DFT results

1. Mg2PdSn2 (I41/amd), (001) surface, 14.7 Å film: r2SCAN+D3(BJ)-ATM E_vac − EF 4.03 eV
2. RuIn3 (P42/mnm): PET-OMat-S (machine-learned potential) average volume per atom 23.1 Å3/atom
3. Hf₂VTe₆ (P1̄), iron on the vanadium site, 1 in 4: rVV10 substitution energy E_sub 0.95 eV
4. Y₈GeAs₃Te₃ (R3̄m), neutral interstitial carbon atom, 30-atom cell, from the pure elements: DFT-LDA (remark: doubtful: it includes the strain energy of another functional's geometry) formation energy E_f 0.11 eV
5. Cr₂ZnC (P6₃/mmc): GGA-PBEsol (remark: doubtful) maximum site-projected spin moment 0.001 μB
6. HfMnIr₂ (Fm3̄m): r²SCAN spin polarisation in the vicinity of the Fermi level 44.62 %, maximum site-projected spin moment 4.156 μB
7. SnGeSi (I4̄m2), neutral germanium vacancy, 30-atom cell, from the pure elements: r²SCAN formation energy E_f 2.48 eV
8. InGaNSb (Pmn2₁): HSE electronic density of states near the Fermi level (within about 0.4 eV) 0.126 states/eV per atom
9. Cd5ZnSe4Te2 (P3m1): r²SCAN lattice parameter a 4.378 Å, c-axis length 21.60 Å
10. ScAgTiS₄ (Imma), antimony on the titanium site, 1 in 4: r²SCAN substitution energy E_sub 3.88 eV
11. PtNiCu₂ (I4/mmm), cobalt on the nickel site, 1 in 8: MACE-MPA-0 (machine-learned potential) substitution energy E_sub 0.40 eV
12. In₆P₄SbAs (C222): r2SCAN+rVV10 (remark: doubtful: it includes the strain energy of another functional's geometry) formation enthalpy -0.30 eV atom⁻¹
13. SrMg6AlIn (P4mm): r²SCAN bulk modulus B0 40 GPa
14. Ba3EuTi4O10 (I4/mmm): GGA-PBEsol formation enthalpy -2.98 eV atom⁻¹
15. Y₅RhAu₄ (P4/mmm), (110) surface, 10.0 Å film: r²SCAN mean nearest-neighbour distance 2.923 Å, slab thickness between the outermost nuclei 7.790 Å, smallest interatomic separation 2.729 Å
16. InS (R-3m), sheet, 1 layer: PET-MAD-S 1.6+D3(BJ) (machine-learned potential) cleaving energy 0.32 J/m²
17. Sc₂SbTe (P6₃/mmc), (112̄0) surface, 4.1 Å film: GGA-PBEsol γ_surf 0.76 J/m²
18. AgInSn (F4̄3m), (110) surface, 7.0 Å film: GAM electronic density of states near the Fermi level (within about 0.2 eV) 0.658 states/eV per atom
19. AlSI (Pmn2₁): r2SCAN+D3(BJ) polycrystalline shear modulus in the Voigt-Reuss-Hill approximation 12.70 GPa, Young's modulus E in the Hill approximation 30.89 GPa
20. LiSnS₂ (R3̄m), (101̄0) surface, 5.4 Å film: TASK (remark: doubtful) E_vac − EF 4.73 eV
21. TiAs (P2₁3): DFT-LDA electronic density of states near the Fermi level (within about 0.4 eV) 0.531 states/eV per atom
22. TaBSe (R-3m), sheet, 1 layer: rVV10 formation enthalpy -0.66 eV atom⁻¹
23. MgRuRhSi (F4̄3m), (110) surface, 6.3 Å film: HSE E_vac − EF 4.21 eV
24. CaIrNiP2 (I-4m2): r2SCAN+rVV10 average volume per atom 14.9 Å3/atom